Calculated properties

Formula & System & Functional & Remark & Result \\
\hline
a shorted capacitor of wurtzite Al0.67Sc0.33N (0001) between W(110) electrodes & 8 cation planes thick, ordered alloy with zigzag chains of the rarer cation, bcc W strained to fit the film, abrupt single-domain model, with 2/3 N added for each outermost cation at its top interface & TASK on r2SCAN+rVV10 geometries & not checked against measurements; an electrode reconstructed & interface-averaged electron Schottky barrier in the up-polarized state minus that in the down-polarized state -0.24 eV \\
a shorted capacitor of polar (Pca21) ZrO2 (111) between Ru(0001) electrodes & 6 cation planes thick, hcp Ru strained to fit the film, abrupt single-domain model, polarization counted from cubic fluorite, with 1/2 O added and 1/2 H added for each outermost cation at its top interface & RPBE on r2SCAN+rVV10 geometries & not checked against measurements & interface-averaged electron Schottky barrier in the up-polarized state minus that in the down-polarized state 0.07 eV; energy difference between polarization states (up minus down) -0.29 J/m2 \\